With a mean-field microkinetic model on optB88-vdW//rev-vdW-DF2 (worse than guessing on published processes), we obtain for thermal ALD of MoSi2 on Si-terminated hexagonal MoSi2(10-11) from Mo((CH3)3CN)2(N(CH3)2)2, then Si2Cl6, then H2 (doses: 10 Pa for 2 s then 100 Pa for 10 s then 100 Pa for 10 s, with 5 s purges) (remark: this model missed its lab check; growth from the precursor alone may be false; the model has no sink for the precursor's carbon, so any that stays limits growth; some by-products' volatility is assumed; saturation is unsure, as dense layers rebuild the surface; no growth of MoSi2, with solid Si3N4 favoured; that may be false, as this functional puts deposition too far uphill) a net per-cycle Mo growth at 100 °C of 0.00 atoms/nm², a net per-cycle Si growth at 100 °C of 0.00 atoms/nm², a net per-cycle Mo growth at 400 °C of 0.00 atoms/nm² and a net per-cycle Si growth at 400 °C of 0.00 atoms/nm².
Calculations on three-step thermal ALD of Mo on the Mo(110) surface with sequential Mo(CH$_{2}$CHCHCH$_{2}$)$_{3}$, O$_{2}$ and H$_{2}$ exposures (doses: 10 Pa for 2 s then 100 Pa for 10 s then 100 Pa for 10 s, with 5 s purges) with a mean-field microkinetic model on r2SCAN+rVV10//rev-vdW-DF2 (worse than guessing on published processes) (remark: this model missed its lab check; depends on steps whose barriers are unknown; the precursor already loosens a ligand as it lands; the model has no sink for the precursor's carbon, so any that stays limits growth; saturation is unsure, as dense layers rebuild the surface; self-limited growth) yield a net per-cycle Mo growth at 400 °C of 1.3 atoms/nm².